Computed values

Boltzmann equation in r2SCAN+rVV10, with In's mass set to 209 run on trigonal InGeSe3 (space group P-31m, No. 162), temperature: 300, mass of: In, mass: 209.0 finished: coherence fraction κ_C/(κ_P + κ_C) at room temperature from r2SCAN BTE calculations with one element's mass modified = 4.42 %, 4-phonon to total scattering rate ratio τ_4ph⁻¹/τ_tot⁻¹ for heat-carrying modes with one element's mass rescaled (phonon BTE, r2SCAN, 300 K) = 6.4 %, Λ_50 at room temperature (phonon BTE, r2SCAN, mass of one element changed) = 65.9 nm, lattice thermal conductivity along the a axis at room temperature from the Boltzmann transport equation in r2SCAN with the atomic mass of one element changed = 3.20 W/(m K), κ_L along b at room temperature (r2SCAN, phonon BTE, modified mass for one element) = 3.20 W/(m K), r²SCAN Boltzmann transport lattice thermal conductivity κ_lat along c at room temperature with an artificial mass for one element = 1.22 W/(m K)
Boltzmann equation in r2SCAN+rVV10, with Nd's mass set to 40.1 run on trigonal Nd2GeBr2 (space group P-3m1, No. 164), temperature: 300, mass of: Nd, mass: 40.1 finished: coherence fraction κ_C/(κ_P + κ_C) at room temperature from r2SCAN BTE calculations with one element's mass modified = 2.05 %, 4-phonon to total scattering rate ratio τ_4ph⁻¹/τ_tot⁻¹ for heat-carrying modes with one element's mass rescaled (phonon BTE, r2SCAN, 300 K) = 6.3 %, Λ_50 at room temperature (phonon BTE, r2SCAN, mass of one element changed) = 42.6 nm, lattice thermal conductivity along the a axis at room temperature from the Boltzmann transport equation in r2SCAN with the atomic mass of one element changed = 6.38 W/(m K), κ_L along b at room temperature (r2SCAN, phonon BTE, modified mass for one element) = 6.38 W/(m K), r²SCAN Boltzmann transport lattice thermal conductivity κ_lat along c at room temperature with an artificial mass for one element = 0.97 W/(m K)